First-principles data

1. (100) Cu2CdTiS4 surface (I-42m, tetragonal), 5.4 Å film: DFT (PBEsol) electron affinity 4.69 eV
2. MgZnO2 (P3m1), (11-20) surface, 4.9 Å film: HSE06@PBE electron affinity 3.17 eV
3. (010) CsRbLu2Se4 surface (C2/m, monoclinic), 8.4 Å film: DFT (PBE) electron affinity 2.20 eV
4. AgAlTe2 (R-3m), (11-20) surface, 8.2 Å film: r2SCAN meta-GGA electron affinity 3.34 eV
5. WSeTe (R3m, rhombohedral), two-dimensional (2D) nanosheet, 3 layers: B3LYP (remark: doubtful) electron affinity 2.66 eV
6. Sn2GeSSe5 (Cm, monoclinic), two-dimensional (2D) nanosheet, 1 layer: r2SCAN meta-GGA (remark: doubtful) electron affinity 5.49 eV
7. GeI2 (R-3m, rhombohedral), two-dimensional (2D) nanosheet, 2 layers: DFT-LDA electron affinity 3.88 eV
8. (100) Si2CGe surface (Pmn2_1, orthorhombic), 8.5 Å film: r2SCAN meta-GGA electron affinity 4.52 eV
9. Si (Ia-3), (001) surface, 10.0 Å film, hydrogen-capped: DFT (PBE) electron affinity 3.89 eV
10. SnGeTe2 (Cm), (010) surface, 8.6 Å film: DFT (PBEsol) electron affinity 4.05 eV
11. BiSbS3 (R3m, rhombohedral), two-dimensional (2D) nanosheet, 1 layer: PBE+D3(BJ) (remark: doubtful) electron affinity 5.15 eV
12. Sb2S3 (Pnma), sheet, 1 layer: DFT-LDA electron affinity 4.38 eV